Formula & Space group & System & Theory & Result \\
\hline
hafnium platinum germanide (HfPtGe) & P31m, #157 & - & r2SCAN & unit-cell edge length a 6.722 Å; length of lattice vector c 3.890 Å \\
silver bismuth tin sulfide (AgBiSnS4) & Imma, #74 & - & r2SCAN & unit-cell edge length a 7.765 Å; cell length b 7.942 Å; length of lattice vector c 11.18 Å \\
As2 Ga5 N2 P1 & R3m, #160 & As-site Te (Te_As) (site 2 of 2), substituted fraction x = 1/8 & r2SCAN & unit-cell edge length a 3.686 Å; length of lattice vector c 45.32 Å; ⟨dNN⟩ (dopant site, 4-fold coordination) 2.576 Å; atomic volume change ΔΩ/Ω0 1.922 % \\
HfTa3Si2 & Fmm2 & - & r2SCAN & unit-cell edge length a 5.086 Å; cell length b 8.894 Å; length of lattice vector c 8.771 Å \\
niobium oxide (Nb4O5) & P4_2/nmc, #137 & Nb-site Cu (Cu_Nb), substituted fraction x = 1/16 & r2SCAN & unit-cell edge length a 6.656 Å; length of lattice vector c 4.822 Å; ⟨dNN⟩ (dopant site, 5-fold coordination) 2.340 Å; atomic volume change ΔΩ/Ω0 0.076 % \\
scandium bismuth selenide (ScBiSe3) & R3m, #160 & Sc-site Ti (Ti_Sc), doped with 25% titanium & r2SCAN+D3(BJ) & unit-cell edge length a 3.961 Å; length of lattice vector c 28.65 Å; ⟨dNN⟩ (dopant site, 6-fold coordination) 2.672 Å; atomic volume change ΔΩ/Ω0 -1.456 % \\
ordered MoSSe0.25Te0.75 & Cm, #8 & - & r2SCAN+D3(BJ) & unit-cell edge length a 27.17 Å; cell length b 3.316 Å; length of lattice vector c 5.707 Å \\
ordered Mg0.5Cd0.5S0.75Se0.25 & R3m, #160 & Cd-site Hg (Hg_Cd) (next to 1 S and 3 Se), substituted fraction x = 1/8 & r2SCAN & unit-cell edge length a 4.126 Å; length of lattice vector c 40.51 Å; ⟨dNN⟩ (dopant site, 4-fold coordination) 2.616 Å; atomic volume change ΔΩ/Ω0 0.141 % \\